Within r²SCAN, hexagonal GaHfCu2 (P63/mmc) is found to have a copper electric field gradient (Vzz) of -0.64 ×10²¹ V/m², an EFG asymmetry parameter η at the Cu site of 0.00, a size of the Cu NMR quadrupolar coupling CQ of 3.39 MHz, a highest ν_NQR(Cu) of 1.69 MHz, a hafnium electric field gradient (Vzz) of -4.55 ×10²¹ V/m² and an EFG asymmetry parameter η at the Hf site of 0.00.

tetragonal SnCrSr2O6 (P4/mmm) was studied in HSE06, where its largest magnitude of the magnetisation integrated over one Cr-centred atomic sphere equals 1.66 μ_B.

monoclinic CaBa3Sb2O9 (C2/c) was studied in r²SCAN, where its hydrostatic pressure coefficient of the energy gap equals 68.8 meV/GPa, its calculated band-gap deformation potential dE_g/d ln V equals -7.01 eV, its calculated hydrostatic deformation potential of the lowest direct gap (dE/d ln V) equals -7.01 eV and its B equals 102 GPa.

Within r2SCAN+rVV10, CsLiPu2S4 (Cmcm) is found to have a μ_Pu of 4.72 μ_B.

monoclinic Al3Pt2Y (C2/m) was studied in r²SCAN, where its (ρλ)_max (worst transport axis) equals 26.1 ×10⁻¹⁶ Ω m².

hexagonal RuZr6Sb2 (P-62m) was studied in r²SCAN, where its 4d orbital population per Zr atom (occupied states) equals 3.1, its normalized first moment of the occupied Zr 4d projected density of states about EF equals -1.75 eV, its 4d orbital population per Ru atom (occupied states) equals 7.3, its normalized first moment of the occupied Ru 4d projected density of states about EF equals -2.59 eV, its 5s orbital population per Sb atom (occupied states) equals 1.5 and its normalized first moment of the occupied Sb 5s projected density of states about EF equals -10.20 eV.

trigonal Sr2BaTe3 (P-3m1) was studied in r2SCAN+rVV10, where its K0 equals 35 GPa.

monoclinic Mo3WVTi (P21/m) was studied in r²SCAN, where its average partial charge on titanium by Bader partitioning equals 1.18 e, its average partial charge on vanadium by Bader partitioning equals 0.63 e, its average partial charge on tungsten by Bader partitioning equals -0.62 e and its average partial charge on molybdenum by Bader partitioning equals -0.40 e.

monoclinic CuBiSrS3 (P21/m) was studied in r2SCAN with spin–orbit coupling, where its spin splitting ΔEVB equals 0.00 meV, its spin-splitting parameter α of the valence band equals 0.00 eV Å, its spin-splitting energy ΔE (CB) equals 0.00 meV and its spin-splitting coefficient αCB equals 0.00 eV Å.

La6Bi2AsTe3 (C2/m) was studied in r2SCAN+rVV10, where its second-order elastic constant C11 equals 133 GPa, its second-order elastic constant C12 equals 18.3 GPa, its second-order elastic constant C13 equals 22.8 GPa, its second-order elastic constant C22 equals 101 GPa, its second-order elastic constant C23 equals 59.3 GPa and its second-order elastic constant C33 equals 93.8 GPa.

monoclinic ScAgCa2Se4 (P2/m) was studied in r²SCAN, where its K0 equals 61 GPa.

monoclinic CuY4O7 (C2/m) was studied in r²SCAN, where its B/G equals 2.42, its longitudinal wave speed cL equals 6.23 km/s, its vt equals 3.22 km/s, its mean sound speed equals 3.60 km/s, its Debye temperature equals 458 K and its minimum lattice thermal conductivity equals 1.3 W/(m K).

Within r2SCAN+U+rVV10, tetragonal FeHgCs2Br6 (I4/mmm) is found to have an energy above hull (E_hull) of 40 meV atom⁻¹, a theoretical density of 4.93 g cm⁻³ and a ΔHf (incl. SOC) of -1.244 eV/atom.

tetragonal Ga2AgPtSr (P4/nmm) was studied in r²SCAN, where its average partial charge on strontium by Bader partitioning equals 1.43 e, its average partial charge on platinum by Bader partitioning equals -1.45 e, its average partial charge on silver by Bader partitioning equals -0.50 e and its average partial charge on gallium by Bader partitioning equals 0.26 e.

Within r²SCAN, orthorhombic Zn5Rh2 (Pbam) is found to have a bare Drude plasma energy of 4.62 eV, a lowest of the three principal unscreened plasma energies of 2.89 eV, a lowest volume plasmon energy Ep of 14.07 eV, a solar absorptance αs (opaque) of 46 %, a VLT (10 nm film) of 32 % and a width of the photon-energy range with hyperbolic dispersion of 0.14 eV.

ScMg2Au8 (C2/m) was studied in r²SCAN, where its 400–700 nm absorption cross section per volume of a sphere in water in the small-particle limit equals 18 μm²/μm³ and its 700–1350 nm absorption cross section per volume of a sphere in water in the small-particle limit equals 3.6 μm²/μm³.